Computed values

F6 La1 Pb1 Tl1 (P-6, no. 174) by r²SCAN -> net magnetic moment μ 0.0 μ_B/atom
As1 Rh1 V1 (P-62m, no. 189) by r²SCAN -> net magnetic moment μ 0.0 μ_B/atom
CsNi4S4 (Cmmm) by PBE -> net magnetic moment μ 0.0 μ_B/atom
Cs2Sn2O3 (I213) by r²SCAN+rVV10 -> net magnetic moment μ 0.0 μ_B/atom
O6 Te1 W1 (R-3, no. 148) by r²SCAN+D4 -> net magnetic moment μ 0.0 μ_B/atom
Ir3 W1 (Pm-3m, no. 221) by PBE -> net magnetic moment μ 0.0 μ_B/atom
ordered Ge0.6Si0.4Te (Cm, no. 8) by r²SCAN+D4 -> net magnetic moment μ 0.0 μ_B/atom
delafossite LuAgO2 (R-3m) by r²SCAN+rVV10 -> net magnetic moment μ 0.0 μ_B/atom
Ca1 Pd2 Sc1 (Fm-3m, no. 225) by PBE -> net magnetic moment μ 0.0 μ_B/atom
1T-Sc2CCl2 (P-3m1, no. 164) by r²SCAN+rVV10 -> net magnetic moment μ 0.0 μ_B/atom
Ac1 Ga2 Pd2 (I4/mmm, no. 139) by r²SCAN -> net magnetic moment μ 0.0 μ_B/atom
Br1 Lu1 Te1 (C2/m, no. 12) by r²SCAN+D4 -> net magnetic moment μ 0.0 μ_B/atom
Fe3Al (Fm-3m) by r²SCAN -> net magnetic moment μ 1.9 μ_B/atom; vs experiment: saturation moment per atom = 1.3 μB
Al2 Ba1 Ge2 La2 (Imm2, no. 44) by r²SCAN -> net magnetic moment μ 0.0 μ_B/atom
Lu1 Mo4 Na5 O16 (I4_1/a, no. 88) by r²SCAN -> net magnetic moment μ 0.0 μ_B/atom
O9 P2 Si2 (R-3m, no. 166) by r²SCAN -> net magnetic moment μ 0.0 μ_B/atom
Re2 Se4 W1 (P-1, no. 2) by r²SCAN+rVV10 -> net magnetic moment μ 0.0 μ_B/atom
H4 Hf1 Lu1 (P4/mmm, no. 123) by r²SCAN+rVV10 -> net magnetic moment μ 0.0 μ_B/atom
As1 Ho1 Pt1 (P6_3/mmc, no. 194) by r²SCAN (remark: 4f moments left out) -> net magnetic moment μ 0.0 μ_B/atom
Li3LuI6 (C2/m) by r²SCAN+rVV10 -> net magnetic moment μ 0.0 μ_B/atom
I3 Sb1 Zn3 (Amm2, no. 38) by r²SCAN+D4 -> net magnetic moment μ 0.0 μ_B/atom
B6 Co15 Fe8 (Fm-3m, no. 225) by r²SCAN -> net magnetic moment μ 1.5 μ_B/atom
C1 Se2 Ta2 (P-3m1, no. 164) by r²SCAN+rVV10 -> net magnetic moment μ 0.0 μ_B/atom
Sr4MgRe2O12 (P-1) by r²SCAN -> net magnetic moment μ 0.0 μ_B/atom
Au1 Ba1 Sb1 (P6_3/mmc, no. 194) by PBE -> net magnetic moment μ 0.0 μ_B/atom
Be2 Cu5 Mn1 (I4/mmm, no. 139) by r²SCAN (remark: the magnetic order is undecided) -> net magnetic moment μ 0.5 μ_B/atom
Ac1 Te2 Tl1 (Fm-3m, no. 225) by r²SCAN+rVV10 -> net magnetic moment μ 0.0 μ_B/atom
AlB2-type niobium diboride by r²SCAN -> net magnetic moment μ 0.0 μ_B/atom
indium tellurate (P312, no. 149) by r²SCAN+rVV10 -> net magnetic moment μ 0.0 μ_B/atom
AuCu3-type YIn3 by r²SCAN+rVV10 -> net magnetic moment μ 0.0 μ_B/atom
Lu1 O4 Pa1 (P4/mmm, no. 123) by r²SCAN -> net magnetic moment μ 0.0 μ_B/atom
Al3 Mo1 (Immm, no. 71) by r²SCAN -> net magnetic moment μ 0.0 μ_B/atom